Calculated properties

substitutional B on the W site in amorphous WSi₂, mean over sites; PBEsol on r²SCAN geometries (remark: not checked against measurements; a learned potential made the glass; some hops differ from the host atom's; only 1 site gave a value; sites were chosen for an easy hop of the host's atom); vacancy binding energy, E_b, with a neighbouring W vacancy (positive if attractive) 0.28 eV; activation energy of the vacancy hop relative to that of W itself (difference in barriers minus vacancy binding) -0.82 eV
Nb on W's site in amorphous W36Si14N50, mean over sites; RPBE on r²SCAN geometries (remark: not checked against measurements; a learned potential made the glass; sites were chosen for an easy hop of the host's atom); vacancy binding energy, E_b, with a neighbouring W vacancy (positive if attractive) 0.12 eV; ΔE‡ for the hop into a neighboring W vacancy 1.10 eV; activation energy of the vacancy hop relative to that of W itself (difference in barriers minus vacancy binding) -0.43 eV
substitutional Pd on the W site in amorphous W₅₀Si₂₀N₃₀, mean over sites; RPBE on r²SCAN geometries (remark: not checked against measurements; a learned potential made the glass; only 1 site gave a value; sites were chosen for an easy hop of the host's atom); vacancy binding energy, E_b, with a neighbouring W vacancy (positive if attractive) 0.31 eV; activation energy of the vacancy hop relative to that of W itself (difference in barriers minus vacancy binding) -1.30 eV
substitutional Ge on the W site in amorphous W₄N, mean over sites; RPBE on r²SCAN geometries (remark: not checked against measurements; a learned potential made the glass; sites were chosen for an easy hop of the host's atom); vacancy binding energy, E_b, with a neighbouring W vacancy (positive if attractive) 0.28 eV; ΔE‡ for the hop into a neighboring W vacancy 0.38 eV; activation energy of the vacancy hop relative to that of W itself (difference in barriers minus vacancy binding) -0.71 eV
substitutional Ti on the W site in amorphous W₅₀Si₂₀N₃₀, mean over sites; PBEsol on r²SCAN geometries (remark: not checked against measurements; a learned potential made the glass; some hops don't start from their lowest state; sites were chosen for an easy hop of the host's atom); vacancy binding energy, E_b, with a neighbouring W vacancy (positive if attractive) 0.19 eV; activation energy of the vacancy hop relative to that of W itself (difference in barriers minus vacancy binding) -0.68 eV
substitutional Ge on the W site in amorphous W₆₄B₂₀N₁₆, mean over sites; PBEsol on r²SCAN geometries (remark: not checked against measurements; a learned potential made the glass; only 2 sites gave a value; sites were chosen for an easy hop of the host's atom); vacancy binding energy, E_b, with a neighbouring W vacancy (positive if attractive) 0.28 eV; ΔE‡ for the hop into a neighboring W vacancy 0.22 eV; activation energy of the vacancy hop relative to that of W itself (difference in barriers minus vacancy binding) -0.79 eV
substitutional Pt on the W site in amorphous W₃₉Si₂₃N₃₈, mean over sites; r2SCAN meta-GGA (remark: not checked against measurements; a learned potential made the glass; only 2 sites gave a value; sites were chosen for an easy hop of the host's atom); vacancy binding energy, E_b, with a neighbouring W vacancy (positive if attractive) 0.11 eV; activation energy of the vacancy hop relative to that of W itself (difference in barriers minus vacancy binding) -0.31 eV
P on W's site in amorphous W2N, mean over sites; r2SCAN meta-GGA (remark: not checked against measurements; a learned potential made the glass; some hops differ from the host atom's; sites were chosen for an easy hop of the host's atom); vacancy binding energy, E_b, with a neighbouring W vacancy (positive if attractive) 0.15 eV
Pt on W's site in amorphous W50Si20N30, mean over sites; RPBE on r²SCAN geometries (remark: not checked against measurements; a learned potential made the glass; only 2 sites gave a value; sites were chosen for an easy hop of the host's atom); vacancy binding energy, E_b, with a neighbouring W vacancy (positive if attractive) 0.20 eV; activation energy of the vacancy hop relative to that of W itself (difference in barriers minus vacancy binding) -1.10 eV
La on W's site in amorphous W50Si20N30, mean over sites; RPBE on r²SCAN geometries (remark: not checked against measurements; a learned potential made the glass; the glass settled further at some sites; some hops differ from the host atom's; sites were chosen for an easy hop of the host's atom); vacancy binding energy, E_b, with a neighbouring W vacancy (positive if attractive) 1.85 eV